Simulation summary

As measured, Ga2O (phase not stated) has a density of 4.77 g/cm³.
Task: estimate the r²SCAN result for trigonal Ga2O (space group P-3m1, #164).
Answer: theoretical density 5.46 g cm⁻³, cohesive energy (E_coh) 3.48 eV/atom and density of states at the Fermi level 0.156 per eV per atom

Task: estimate the r²SCAN result for rhombohedral ScYCa4N4 (space group R3m, #160).
Answer: theoretical density 2.88 g cm⁻³, energy relative to competing phases 150 meV/atom, cohesive energy (E_coh) 4.78 eV/atom and density of states at the Fermi level 0.16 per eV per atom

Q: What does r2SCAN+rVV10 give for rhombohedral BiSbAs2 (space group R3m, #160)?
A: The theoretical density is 7.42 g cm⁻³, the energy relative to competing phases is 10 meV/atom, the cohesive energy (E_coh) is 2.88 eV/atom and the density of states at the Fermi level is 0.06 per eV per atom.

As measured, CuTe (Pmmn) has a density of 7.09 g/cm³ (orthorhombic, 298 K).
Task: estimate the r2SCAN+D4 result for vulcanite CuTe (space group Pmmn).
Answer: theoretical density 6.95 g cm⁻³, energy relative to competing phases 9 meV/atom and density of states at the Fermi level 0.36 per eV per atom

Q: What does r2SCAN+rVV10 give for rhombohedral GaNi3Te2 (space group R3m, #160)?
A: The theoretical density is 7.55 g cm⁻³, the energy relative to competing phases is 5 meV/atom, the cohesive energy (E_coh) is 4.10 eV/atom and the density of states at the Fermi level is 0.61 per eV per atom.

Q: What does r²SCAN give for monoclinic SnPt2O6 (space group Pm, #6)?
A: The theoretical density is 8.95 g cm⁻³, the energy relative to competing phases is 56 meV/atom and the cohesive energy (E_coh) is 4.50 eV/atom.

Experimentally, BiSI (Pnma) has a density of 6.6 g/cm³ (paraelectric phase I).
Task: estimate the r²SCAN result for demicheleite-(I) (BiSI) (space group Pnma, #62).
Answer: theoretical density 6.22 g cm⁻³, energy relative to competing phases -11 meV/atom and cohesive energy (E_coh) 2.65 eV/atom

Q: What does r²SCAN give for W2Ir2InGa (space group P-4m2)?
A: The theoretical density is 14.33 g cm⁻³, the cohesive energy (E_coh) is 6.00 eV/atom and the density of states at the Fermi level is 0.017 per eV per atom.

Task: estimate the rev-vdW-DF2 result for monoclinic KBiC2O6 (space group P21, #4).
Answer: theoretical density 4.57 g cm⁻³

Task: estimate the r²SCAN result for monoclinic BiTl2NaF6 (space group C2/c, #15).
Answer: theoretical density 7.10 g cm⁻³, energy relative to competing phases 19 meV/atom and cohesive energy (E_coh) 3.67 eV/atom

Task: estimate the revTPSS result for hexagonal MnTiGe (space group P-62m, #189).
Answer: theoretical density 7.25 g cm⁻³ and density of states at the Fermi level 0.39 per eV per atom

Q: What does r²SCAN give for rhombohedral NbHf6N7 (space group R3m, #160)?
A: The theoretical density is 13.03 g cm⁻³, the energy relative to competing phases is 30 meV/atom, the cohesive energy (E_coh) is 7.39 eV/atom and the density of states at the Fermi level is 0.12 per eV per atom.

Task: estimate the GGA-PBEsol result for tetragonal Os4ScB4 (space group I41/acd, #142).
Answer: theoretical density 13.85 g cm⁻³, energy relative to competing phases 141 meV/atom and density of states at the Fermi level 0.58 per eV per atom

Q: What does r²SCAN give for SrCaTa3NbSi8O28 (space group P1)?
A: The theoretical density is 4.01 g cm⁻³, the energy relative to competing phases is 38 meV/atom and the cohesive energy (E_coh) is 6.68 eV/atom.

Q: What does r2SCAN+rVV10 give for GeIrSe (space group Pbca)?
A: The theoretical density is 10.75 g cm⁻³, the energy relative to competing phases is 16 meV/atom and the cohesive energy (E_coh) is 5.28 eV/atom.

Q: What does rev-vdW-DF2 give for orthorhombic BiPbBaTlAsF5 (space group Pmn21, #31)?
A: The theoretical density is 6.96 g cm⁻³ and the energy relative to competing phases is 29 meV/atom.

Q: What does DFT-LDA give for hexagonal CrMoU4 (space group P6/mmm, #191)?
A: The theoretical density is 18.43 g cm⁻³, the energy relative to competing phases is 37 meV/atom and the density of states at the Fermi level is 1.28 per eV per atom.

Task: estimate the r²SCAN result for LiPt2Ag2 (space group P63/mmc).
Answer: theoretical density 13.30 g cm⁻³, cohesive energy (E_coh) 4.01 eV/atom and density of states at the Fermi level 0.319 per eV per atom

Q: What does r2SCAN+rVV10 give for hexagonal PtPdH (space group P-6m2, #187)?
A: The theoretical density is 14.92 g cm⁻³, the energy relative to competing phases is 173 meV/atom, the cohesive energy (E_coh) is 4.21 eV/atom and the density of states at the Fermi level is 0.40 per eV per atom.

As measured, MgSiN2 (Pna21) has a density of 3.12 g/cm³ (X-ray density, X-ray powder diffraction).
Task: estimate the r²SCAN result for chalcopyrite MgSiN2 (space group I-42d).
Answer: theoretical density 3.16 g cm⁻³, energy relative to competing phases 33 meV/atom and cohesive energy (E_coh) 5.33 eV/atom

Measurements on RhSbSe (P213) find a density of 8.56 g/cm³ (pyrite type, 298 K, ordered, X-ray density).
Q: What does r2SCAN+rVV10 give for cubic RhSbSe (space group P213, #198)?
A: The theoretical density is 8.46 g cm⁻³, the energy relative to competing phases is -133 meV/atom and the cohesive energy (E_coh) is 4.42 eV/atom.

Q: What does r²SCAN give for monoclinic Mn3CrDy3CaB16 (space group Pm, #6)?
A: The theoretical density is 6.54 g cm⁻³ and the energy relative to competing phases is 12 meV/atom.

Q: What does r2SCAN+rVV10 give for TmAgSn (space group F-43m)?
A: The theoretical density is 9.14 g cm⁻³, the energy relative to competing phases is 41 meV/atom and the density of states at the Fermi level is 0.12 per eV per atom.

In the lab, Ga (Cmce) shows a cohesive energy of 277 kJ/mol (atomisation enthalpy). In the lab, Ga (orthorhombic, Cmce) shows a density of 5.904 g/cm³.
Task: estimate the r2SCAN+rVV10 result for fcc Ga.
Answer: theoretical density 6.60 g cm⁻³, cohesive energy (E_coh) 2.91 eV/atom and density of states at the Fermi level 0.398 per eV per atom